Computed values

We ran DFT (LDA) on Sn3S2Se4 (space group C2/m) (C2/m site ordering, fraction of unlike pairs = 44%) (remark: doubtful: it includes the strain energy of another functional's geometry) and found that its formation energy per atom is -0.39 eV per atom.

When Ta5V2C6Si (space group R3m) (+1% biaxial strain in the (0001) plane) is calculated with PET-OMat-S (machine-learned potential), the mean atomic volume is 11.6 Å3/atom.